First-principles data

Mg$_4$Hg$_2$Se$_2$TeS$_3$ (No. 5) by SevenNet-0 (machine-learned potential) → V/N 27.3 Å³/atom
Al$_2$GeO$_5$ (No. 63) by PBEsol → ΔE$_f$ -2.55 eV atom⁻¹
half-Heusler titanium cobalt antimonide (No. 216), under biaxial strain of -0.75% in the (001) plane by AM05 (remark: doubtful) → CBM effective mass 2.11 m_0
MgLa$_2$Ga$_3$ (No. 123) by HSE06 → ΔE$_f$ -0.48 eV atom⁻¹